Simulation summary

| formula | space group | case | theory | remark | result |
|---|---|---|---|---|---|
| Ti2Pt | I4/mmm, #139 | - | HSE03 | - | lowest zone-centre optic mode frequency (negative when imaginary) 142.5 cm⁻¹ |
| MgTiRhAl | F-43m | - | DFT (LDA) | - | m_e* 1.32 m0 |
| NiAu | P4/nmm | - | DFT-PBEsol | - | mean atomic volume 13.7 Å³ per atom |
| IrNiCu4 | P4/mmm | - | SevenNet-l3i5 (machine-learned potential) | - | mean atomic volume 12.2 Å³ per atom |
| ScCu2Ga3 | P6/mmm, #191 | - | DFT (r2SCAN) | without LO-TO splitting | highest optical phonon frequency at Γ 312 cm⁻¹ |
| ordered Cd0.25Hg0.25Zn0.5Se | P-42m, #111 | - | SG4 | - | formation energy -0.48 eV/atom |
| ordered Cs0.5Rb0.5SrP | P4mm, #99 | - | PBEsol+D3 | - | formation energy -0.89 eV/atom |
| Sc2SrSnO6 | R3, #146 | - | rigid-ion Morse (force field) | - | lowest zone-centre optic mode frequency (negative when imaginary) 128.0 cm⁻¹ |
| RbZnSb | F-43m, #216 | - | DFT (LDA) | doubtful: the cell is unstable against strain in DFT | elastic stiffness c11 82.70 GPa; elastic stiffness c12 10.03 GPa; elastic stiffness c44 -5.71 GPa |
| Na2TeBr6 | Fm-3m, #225 | - | PBEsol+D3(BJ) | - | m_e* 0.26 m0 |
| TiAgCu4 | F-43m, #216 | +3% [001]/[110] shear strain | DFT-PBEsol | without LO-TO splitting | highest optical phonon frequency at Γ 369 cm⁻¹ |
| NbPt2S2Se4 | P3m1 | - | r2SCAN+rVV10 | - | formation energy -0.65 eV/atom |